crystal	case	theory	remark	result
m-HfO2(-111) with surface chlorine in both bridging (6.9 nm⁻²) and terminal (2.3 nm⁻²) positions	reaction Ru(dmbd)(CO)3 → Ru(dmbd)(CO)2* + CO (Ru(dmbd)(CO)3 = tricarbonyl(2,3-dimethylbutadiene)ruthenium), 1.31 nm² of surface per supercell	r2SCAN+rVV10	not checked against measurements; includes the strain of a crowded layer	energy of the adsorbed products relative to the separated reactants 0.83 eV; overall energy change of reaction from isolated reactants to isolated products 1.02 eV; energy of desorption of the volatile product 0.19 eV
a-SiO2 (4.1 OH/nm²)	reaction O-H* + Ru(EtCp)2 → O-Ru(EtCp)* + EtCpH (Ru(EtCp)2 = bis(ethylcyclopentadienyl)ruthenium) at a full inhibitor layer of (dimethylamino)dimethyl(3,3,3-trifluoropropyl)silane (bound by SiMe2(C2H4CF3)(NMe2) + H* → SiC5H10F3* + C2H7N; 2.1 per nm²), less one molecule per cell,, 1.45 nm² of surface per supercell	ωB97M-V//r2SCAN+rVV10	not checked against measurements; one patch of a glass that a learned potential made; the slab has a lower form	energy of the adsorbed products relative to the separated reactants 0.40 eV; overall energy change of reaction from isolated reactants to isolated products 1.77 eV
TiN(111), with a full layer of O in the places of the next N, and H on one O in three, carrying the product of O-H* + MoCp2H2 → O-MoH(C5H5)2* + H2	reaction MoH(C5H5)2* + H2 → MoH2(C5H5)2* + H* (with that H on an atom that held the fragment), 0.93 nm² of surface per supercell	r2SCAN+rVV10	not checked against measurements; a product has no bond to the surface, and might desorb; other bonds change too; the precursor's own reaction is doubtful; the reference surface relaxed to a lower form	ΔEr for forming the adsorbed products from the non-interacting reactants, with the surface annealed -1.77 eV
amorphous MoO3 with 4.1 OH per nm² (a model of molybdenum's native oxide)	reaction MoCl5 → MoCl4* + Cl* at a full inhibitor layer of (dimethylamino)trimethylsilane (bound by SiMe3(NMe2) + H* → SiC3H9* + C2H7N; 2.7 per nm²), less one molecule per cell,, 1.46 nm² cell	HSE06-D3(BJ)//r2SCAN+rVV10	not checked against measurements; a surface atom is drawn up, over an unknown barrier; one patch of a glass that a learned potential made	energy of the adsorbed products relative to the separated reactants -0.66 eV
clean Ru(0001) surface	reaction Ru(tmm)(CO)3 → Ru(tmm)(CO)2* + CO* (Ru(tmm)(CO)3 = tricarbonyl(trimethylenemethane)ruthenium) at a full inhibitor layer of (3-aminopropyl)triethoxysilane (bound by APTES → SiC9H22NO3* + ½ H2; 1.3 per nm²), less one molecule per cell,, 1.57 nm² of surface per supercell	rev-vdW-DF2//r2SCAN+rVV10	not checked against measurements	energy of the adsorbed products relative to the separated reactants -3.58 eV
bare Cu(100)	reaction MoCl5 → MoCl4* + Cl* at a full inhibitor layer of (dimethylamino)trimethylsilane (bound by SiMe3(NMe2) → SiC5H14N* + ½ H2; 2.0 per nm²), 1.01 nm² cell	rev-vdW-DF2//r2SCAN+rVV10	not checked against measurements	energy of the adsorbed products relative to the separated reactants -1.99 eV
W(110) with a (2×1) array of threefold-coordinated O adatoms at a coverage of 0.5 ML	reaction MoO2Cl2 → MoO2Cl* + Cl* at a full inhibitor layer of (dimethylamino)trimethylsilane (bound by SiMe3(NMe2) → SiC3H9* + C2H6N*; 1.2 per nm²), 1.70 nm² of surface per supercell	r2SCAN+rVV10	not checked against measurements	energy of the adsorbed products relative to the separated reactants -2.56 eV